With r²SCAN, we obtain for a fluorine-on-oxygen substitution (FO) in eta-Ti3Cu3O (on 1 of 4 sublattice sites) an a of 11.19 Å, an average nearest-neighbor distance at the 6-coordinate dopant site of 2.207 Å and a relative change in volume per atom of 0.959 %.